Computed values

- a-SnO2, one H2 molecule, at one cell's bottleneck, in a ring of 4 Sn and 4 O atoms, centred 1.63 Å from the nearest atom of the undisturbed glass, closest contact H to O 1.95 Å: transition-state theory on r²SCAN+rVV10 (remark: not checked against measurements; a learned potential made the glass; for the intact gas, which may also react with the glass; a lower path may be missing; uncertain by an order of magnitude or more; a real film may be far more permeable) log10 P at 25 °C for that cell (dilute-gas permeability P in mol/(m·s·Pa)) -59.4, log10 P at 200 °C for that cell (dilute-gas permeability P in mol/(m·s·Pa)) -42.5, log10 P at 400 °C for that cell (dilute-gas permeability P in mol/(m·s·Pa)) -34.0
- oxygen vacancy with incorporated fluorine near the interface between amorphous La2O3 and the amorphous SiO2 beneath it, in the amorphous La2O3, 0.5 Å away from interface 1: r²SCAN (remark: one site in one model; not checked against measurements) binding energy versus interstitial F 4.8 Å into amorphous SiO2, positive if bound, E_F at the center of the a-La2O3 band gap 2.90 eV
- amorphous Ga-Zn-O with Ga:Zn = 2:1, Zn atom (bonded to 4 O; 3.49 Å from the defect) at an O vacancy (charge 0; the missing O was bonded to 2 Ga and 1 Zn; nearest metals Ga at 1.5 Å, Ga at 1.5 Å, Zn at 2.3 Å, Ga at 2.9 Å and Ga at 3.3 Å): LAK on r²SCAN geometries (remark: such values missed their lab check; a learned potential made the glass) QCC C_Q for Zn-67 -19.4 MHz
- bare (10-10) face of AlN, surface Al atom (bonded to 3 N, and to Cl of the adsorbate; 0.1 Å below the adsorbate-free surface's top heavy atom) beside reacted SiHCl3 (split into Cl2HSi (on Al and N) and Cl (on Al)), adsorbate coverage of 1.08 per nm²: r²SCAN on r²SCAN+rVV10 geometries (remark: other products may be lower) ground-state partial charge on Al from Bader analysis 2.39 e, q_Bader(Al) with the core hole (hole charge included) 2.65 e
- aqueous Zr-O scission with OH⁻ as the etching species (Zr(OH)3-OZr(OH)3 cluster for ZrO2), etchant at 1 mol/L, no additional explicit waters, hydrolysis path: ωB97M-V/SMD//B3LYP-D4 (remark: this method missed its lab check; the change with temperature is unreliable; the metal has fewer neighbors than in many solids, so may react far more easily than its film; the metal may hold too few waters; with so few waters the barrier may be far off; ωB97M-V's barriers on metals are below measured ones; forms with a further bridge, which can be much lower, were left out) overall free-energy barrier ΔG‡ (80 °C, largest climb from the reactants or any earlier minimum) 84.5 kJ mol⁻¹, log10 of the Eyring rate constant per bond (s⁻¹) at 80 °C and 1 M etchant 0.4
- amorphous In-Zn-O with In:Zn = 1:2, O atom (bonded to 1 In and 3 Zn; 2.96 Å from the defect) at an O vacancy holding one H (charge -1; as H on metal; the missing O was bonded to 2 In and 2 Zn; nearest metals In at 1.9 Å, Zn at 2.1 Å, Zn at 2.1 Å, In at 2.2 Å and Zn at 3.5 Å): HSE06 on r²SCAN geometries (remark: such values missed their lab check; a learned potential made the glass; it may ionize in a larger cell; metals trap two of the electrons, and in HSE06 such forms are almost never as stable as charge +1) ¹⁷O quadrupolar coupling constant C_Q 1.17 MHz
- S in-diffusion at the Si-terminated (10-11) surface of hexagonal MoSi2, 1.4 S/nm², most stable surface site → most stable subsurface site within the top 2.15 Å: rev-vdW-DF2 (remark: not checked against measurements; the saddle leads to a state with a displaced host atom) zero-point-exclusive overall barrier height 5.18 eV, shift in activation energy due to zero-point vibrations -0.01 eV, pre-exponential factor at 300 °C 3.8e+12 s⁻¹
- gaseous Cr(CO)4(PH3), name: tetracarbonyl(phosphine)chromium: PBE0-D3(BJ)//ωB97X-D3(BJ) (remark: not checked against measurements; the double hybrid and the other functionals disagree; a ground state's spin is unsure) adiabatic ionization energy 7.17 eV